Calculated properties

* +1.5% strained, functionalized Si surface made up of H-Si-Si-OH dimers: DFT (PBE) destabilisation due to strain and steric congestion 0.03 eV per dimer, ionization potential 4.36 eV
* +1.5% strained H₃C-Si-CH₂-Si-H dimer structure: DFT (PBE) destabilisation due to strain and steric congestion 0.41 eV per dimer
* Br-Si-NH-Si-H dimer structure: DFT (PBE) destabilisation due to strain and steric congestion 0.18 eV per dimer, ionization potential 4.64 eV
* NC–Si(NH)–Si–H dimers at +1.5% strain: DFT (PBE) destabilisation due to strain and steric congestion 1.10 eV per dimer
* Si dimer terminated by F on the left atom and H on the right at a strain of −1%: DFT (PBE) destabilisation due to strain and steric congestion 0.13 eV per dimer, ionization potential 5.44 eV
* F–Si–O–Si–OCH3 dimers at +2% strain: DFT (PBE) destabilisation due to strain and steric congestion -0.23 eV per dimer, ionization potential 4.58 eV
* dimer with O bridging H₃CO–Si (left) and Si(NH)–H (right): DFT (PBE) destabilisation due to strain and steric congestion 0.89 eV per dimer, ionization potential 3.89 eV
* H₂N-Si(O)-NH-Si-OH dimer configuration at an applied strain of +1%: DFT (PBE) destabilisation due to strain and steric congestion 0.19 eV per dimer, ionization potential 4.24 eV